DFT results

According to PBE, a (100) slab of LiFeAs (~8 Å thick, outermost Li replaced by Na) has a density of states N(E) averaged over approximately E_F ± 0.2 eV of 0.529 states/eV per atom, a spin polarisation near the Fermi level of -24.57 % and a highest spin moment of any atom of 1.943 Bohr magnetons.

At the PBEsol level, the (010) surface of FeB4 (Pnnm) (10.5 Å film) (remark: doubtful) shows a density of states N(E) averaged over approximately E_F ± 0.2 eV of 0.264 states/eV per atom.

According to rev-vdW-DF2, a (11-20) film of ThHg2 (about 7 Å thick, with In for the outermost Hg) has a density of states N(E) averaged over approximately E_F ± 0.2 eV of 1.064 states/eV per atom.

According to PBE, the (11-20) surface of trigonal InAlNSb (No. 156) (5.9 Å thick) (remark: doubtful) has a density of states N(E) averaged over approximately E_F ± 0.2 eV of 0.102 states/eV per atom.

At the LDA level, the (100) surface of tetragonal LaPd2Sb2 (No. 129) (9.2 Å thick) shows a density of states N(E) averaged over approximately E_F ± 0.2 eV of 0.518 states/eV per atom.

At the PBEsol level, trigonal TiMoN2 (No. 164) shows a density of states N(E) averaged over approximately E_F ± 0.2 eV of 0.270 states/eV per atom, an average Fermi velocity of 3.698 10⁵ m/s, an isotropic shear modulus μ (Hill approximation) of 229.7 GPa, an isotropic Young's modulus in the Voigt–Reuss–Hill (VRH) scheme of 561.1 GPa, a C11 of 562.0 GPa and a C12 of 196.8 GPa.

According to PBE, the (11-20) surface of rhombohedral TaNbCN (No. 160) (7.8 Å thick) has a density of states N(E) averaged over approximately E_F ± 0.2 eV of 0.406 states/eV per atom.

At the PBEsol level, orthorhombic ZrPtSi2 (No. 31) shows a density of states N(E) averaged over approximately E_F ± 0.2 eV of 0.284 states/eV per atom.

At the WC level, TiW4 (C2/m) shows a density of states N(E) averaged over approximately E_F ± 0.2 eV of 0.628 states/eV per atom.

According to PBEsol, the (001) surface of monoclinic ZrGeSi (No. 15) (4.5 Å thick) has a density of states N(E) averaged over approximately E_F ± 0.2 eV of 0.683 states/eV per atom.

At the AM05 level, Nb shows a density of states N(E) averaged over approximately E_F ± 0.2 eV of 1.529 states/eV per atom and an average Fermi velocity of 5.556 10⁵ m/s.

According to PBE, orthorhombic TiFe3Co2 (No. 65) (remark: doubtful) has a density of states N(E) averaged over approximately E_F ± 0.2 eV of 0.728 states/eV per atom, a spin polarisation near the Fermi level of -34.57 % and a highest spin moment of any atom of 2.477 Bohr magnetons.

At the BLYP level, the (100) surface of tetragonal YTiSi (No. 129) (8.1 Å thick) shows a density of states N(E) averaged over approximately E_F ± 0.2 eV of 1.134 states/eV per atom, a spin polarisation near the Fermi level of -1.34 % and a highest spin moment of any atom of 0.618 Bohr magnetons.

According to LDA, a 2D sheet of monoclinic ordered Sn0.5Si0.5STe (No. 6) (thickness 1 layer) has a density of states N(E) averaged over approximately E_F ± 0.2 eV of 0.359 states/eV per atom.

According to PBEsol, a (010) slab of FeNiB2 (with a thickness of about 9 Å, orientation given in the ordered crystal's own axes) has a density of states N(E) averaged over approximately E_F ± 0.2 eV of 0.452 states/eV per atom.

At the LDA level, the (100) surface of orthorhombic Te (No. 65) (11.3 Å thick) (remark: doubtful) shows a density of states N(E) averaged over approximately E_F ± 0.2 eV of 0.487 states/eV per atom.

At the revPBE level, the (110) surface of B2 CoAl (8.0 Å thick) shows a density of states N(E) averaged over approximately E_F ± 0.2 eV of 0.698 states/eV per atom.

According to LDA, the (010) surface of orthorhombic Co9Cu (No. 38) (6.3 Å thick) has a density of states N(E) averaged over approximately E_F ± 0.2 eV of 1.237 states/eV per atom, a spin polarisation near the Fermi level of -79.07 % and a highest spin moment of any atom of 1.850 Bohr magnetons.

According to LDA, a (100) slab of NbV (ca. 8 Å thick) (remark: doubtful) has a density of states N(E) averaged over approximately E_F ± 0.2 eV of 1.281 states/eV per atom.

At the PBEsol level, a (100) slab of TiO2 (~14 Å thick, outermost O replaced by Se) shows a density of states N(E) averaged over approximately E_F ± 0.2 eV of 0.314 states/eV per atom.

At the r²SCAN level, the (010) surface of monoclinic ordered NiP0.5As0.5 (No. 12) (3.5 Å thick) (remark: doubtful) shows a density of states N(E) averaged over approximately E_F ± 0.2 eV of 0.377 states/eV per atom.

According to PBEsol, the (100) surface of orthorhombic perovskite SrRuO3 (11.0 Å thick) has a density of states N(E) averaged over approximately E_F ± 0.2 eV of 0.959 states/eV per atom.

According to PBE, a (110) slab of LiAg (~13 Å thick, outermost Li replaced by Zr) (remark: doubtful) has a density of states N(E) averaged over approximately E_F ± 0.2 eV of 0.623 states/eV per atom.

At the PBEsol level, a (001) slab of W2Mo (ca. 14 Å thick) shows a density of states N(E) averaged over approximately E_F ± 0.2 eV of 0.780 states/eV per atom.